the aqueous cleavage of the Si-Si bond of Si(OH)2-Si on an edge of a ten-atom silicon cage capped with H, as on a (100) face (a cluster model of silicon), by water (helped by NH3) (3 extra explicit H2O, [etchant] = 1 M, associative pathway) was studied in ωB97M-V/SMD//B3LYP-D4 (remark: this method missed its lab check), where its free energy of activation ΔG_act (25 °C, max. rise from reactants or any prior minimum) equals 46.8 kJ/mol, its common logarithm of the transition-state theory (TST) rate per bond per second in 1 molar etchant at 25 °C equals 4.6 and its per-bond log_10(k_TST/L mol⁻¹ s⁻¹) at 25 °C in the dilute limit equals 4.6. Within CCSD(T)//ωB97X-D3(BJ), the gas-phase protolysis SnCl2 + (CH3)3CNH2 → Sn((CH3)3CNH)Cl + HCl is found to have a ΔHr(T = 298 K) of 61.5 kJ/mol. An O atom (bonded to 1 Ga and 2 Zn; 3.47 Å from the defect) at interstitial H (charge -1; as a hydroxyl; nearest metals Ga at 2.5 Å, Ga at 2.6 Å, Zn at 2.6 Å, Zn at 2.9 Å and Zn at 3.4 Å) in amorphous Ga-Zn oxide (Ga:Zn = 1:1) was studied in HSE06 on r2SCAN geometries (remark: such values missed their lab check; a learned potential made the glass; metals trap two of the electrons; includes a lasting rearrangement of the glass), where its ¹⁷O QCC (C_Q) equals 4.17 MHz. Within r2SCAN+rVV10, Hf/C co-substituted zinc-blende Al0.75Sc0.25N with cation-site Hf and anion-site C fractions of 4.17% and 4.17% respectively (stress-free, Al34Sc12Hf2C2N46 SQS supercell, one configuration) (remark: not checked against measurements) is found to have an a-axis length of 4.522 Å. Within PBEsol on HSE06 geometries, Cu on Ge's site in diamond-cubic Ge (Fd-3m) (at the measured lattice, charge 0, spin 1/2, about Cs symmetry, nucleus: Ge with 4 Ge at 2.45 to 2.46 Å, 3.99 Å from the atom with the most spin, mean of 2 alike) (remark: probably depends on the cell's size; sensitive to the k-mesh; rough, as it's sensitive to the k-mesh; the isotropic part lacks core polarization) is found to have a ⁷³Ge Fermi contact hyperfine interaction of -5.19 MHz and an anisotropic ⁷³Ge hyperfine coupling constant b (A∥ = a + 2b) of -1.90 MHz. SiBr on a ScSi(010) surface terminated by both Sc and Si atoms (indexed with c < a < b) was studied in rev-vdW-DF2 (remark: an adsorbate has partly split; some starts fell apart, so it may be short-lived), where its Bader charge on the adsorbate (net) equals -1.18 e, its ΔWF on adsorption, 1.16 nm² per adsorbate equals 0.76 eV and its highest harmonic vibrational frequency of the adsorbate equals 297 cm⁻¹. Within r2SCAN+rVV10, the reaction Ga(C2H5)2* + F* → GaF(C2H5)2(g) at the added Ga atom (originally bonded to 6 F) on GaF3(01-12) with a single GaF3 unit added (2.01 nm² supercell) (remark: not checked against measurements) is found to have an energy cost of releasing the etch product from the surface into the gas phase of 2.84 eV. Within G0W0@ωB97X-D3(BJ)//ωB97X-D3(BJ), gaseous In(OiPr)2 (name: diisopropoxoindium) (remark: not checked against measurements) is found to have a binding energy of occupied level 7 counted down from the HOMO, degenerate levels counted once of 11.1 eV, a binding energy of occupied level 8 counted down from the HOMO, degenerate levels counted once of 12.7 eV, a binding energy of occupied level 9 counted down from the HOMO, degenerate levels counted once of 12.7 eV, a binding energy of occupied level 10 counted down from the HOMO, degenerate levels counted once of 13.0 eV, a binding energy of occupied level 11 counted down from the HOMO, degenerate levels counted once of 13.9 eV and a binding energy of occupied level 12 counted down from the HOMO, degenerate levels counted once of 13.9 eV. gaseous FeO2 (name: iron dioxide) was studied in binary-encounter-Bethe (BEB) theory on G0W0 levels//ωB97X-D3(BJ) (remark: not checked against measurements; a ground state's spin is unsure), where its Maxwell-averaged electron ionisation rate coefficient ⟨σv⟩ at Te = 2 eV equals 1.1e-16 m³/s, its Maxwell-averaged electron ionisation rate coefficient ⟨σv⟩ at Te = 3 eV equals 1e-15 m³/s, its Maxwell-averaged electron ionisation rate coefficient ⟨σv⟩ at Te = 5 eV equals 7.4e-15 m³/s and its Maxwell-averaged electron ionisation rate coefficient ⟨σv⟩ at Te = 10 eV equals 4.1e-14 m³/s. A surface Hf atom (bonded to 6 O, and to F of the adsorbate; 1.6 Å below the adsorbate-free surface's top heavy atom) beside intact adsorbed SiF2 on hydroxylated (-111) face of monoclinic-phase HfO2 bearing 2.3 terminal and 2.3 bridging OH groups per square nanometer (adsorbed at a surface density of 0.76 × 10¹⁴ per cm²) was studied in r2SCAN+rVV10, where its minimum Hf–O bond length equals 2.03 Å, its longest Hf–O bond length equals 2.19 Å and its bond length between surface Hf and adsorbate F equals 2.46 Å. B migration by the interstitial mechanism in Ni (Fm-3m) (ferromagnetic) was studied in r2SCAN + harmonic transition-state theory on rescaled RPBE geometries and vibrations (remark: the same calculation in RPBE missed its lab check on diffusivities; this functional tends to overestimate metals' moments), where its log₁₀ D (D in m²/s) at 100 °C equals -26.0, its log₁₀ D (D in m²/s) at 400 °C equals -16.9, its log₁₀ D (D in m²/s) at 800 °C equals -12.7, its activation energy for diffusion from the Arrhenius slope at 400 °C equals 1.51 eV and its log10 D0 (D0 in m²/s, T = 400 °C) equals -5.6. H loss from CH3CHCHC* to give CH2CHCHC* and H* on the Si-terminated (10-11) facet of hexagonal-phase MoSi2 was studied in rev-vdW-DF2 (remark: this method missed its lab check), where its transition-state energy relative to the adsorbed reactant equals 1.31 eV.